DFT results

1. clean (001) face of TiSi$_{2}$ in the C54 structure, surface Ti atom (bonded to 8 Si, and to O of the adsorbate; level with the adsorbate-free surface's top heavy atom; one of 2 alike) beside intact adsorbed HCOOH, adsorbate coverage of 0.64 per nm²: r2SCAN ΔSCF on r2SCAN+rVV10 geometries (remark: its lab check passed, but had no case like this; the thin slab distorts; the surface is metastable, as it has a lower form) Ti 2p3/2 core-level shift with respect to the substrate line 0.55 eV, initial-state Ti 2p3/2 chemical shift referenced to the substrate signal 0.89 eV, ΔBE_final(Ti 2p3/2) vs. substrate peak -0.34 eV
2. silicon (111), monolayer hydrogen-terminated (one H per top Si atom), after 0.9 H per nm² are replaced by fluorine, cell area 1.15 nm²: RPBE//r2SCAN+rVV10 (remark: r2SCAN+rVV10 missed its lab check on level shifts) shift of the vacuum level from the unmodified surface, relative to the potential deep in the slab 0.19 eV
3. GaN (wurtzite), Ca content 25% and Si content 25% of cation sites, fully relaxed, single Ga$_{24}$Ca$_{12}$Si$_{12}$N$_{48}$ SQS, single domain: DFT (LDA) (remark: the same calculation in r2SCAN+rVV10 missed its lab check) 33 component of the piezoelectric strain tensor d 8.4 pm/V, 31 component of the piezoelectric strain tensor d -3.7 pm/V, 15 component of the piezoelectric strain tensor d -3.0 pm/V, d$_{33,f}$ with in-plane substrate clamping, along c 5.20 pm/V
4. Ru(0001), with a quarter layer of O in hcp hollows (2×2), adsorbed product of the step HfCl4 → HfCl3* + Cl*, coverage 0.99 per nm²: r2SCAN on r2SCAN+rVV10 geometries (remark: the product may have lower forms) work function Φ of the adsorbate/substrate system 5.75 eV